Co12CuPd3 (P-6m2) was studied in GGA-PBEsol, where its mean density of states in a window of roughly ±0.4 eV centred on EF equals 0.982 states/eV per atom, its spin polarization near EF equals -57.03 %, its maximum site-projected spin moment equals 1.668 μB and its mixing energy relative to Co3Cu and Co3Pd in the P-6m2 structure equals -8.357 meV atom⁻¹.
Within HSE12, Sc2Mn2FeCo3C2 (Fmmm) is found to have a mean density of states in a window of roughly ±0.4 eV centred on EF of 0.140 states/eV per atom, a spin polarization near EF of 30.83 % and a maximum site-projected spin moment of 3.259 μB.
Within LDA, the yttrium scandium tin oxide Y2Sc4Sn3O2 (I4/mmm) is found to have a mean density of states in a window of roughly ±0.4 eV centred on EF of 0.540 states/eV per atom.
Within HSE, Ni incorporated on the Au sublattice (Ni_Au) in Y-Au-Zn compound Y3AuZn2 (P-3m1) (1/6 substitution) is found to have a mean density of states in a window of roughly ±0.4 eV centred on EF of 0.543 states/eV per atom.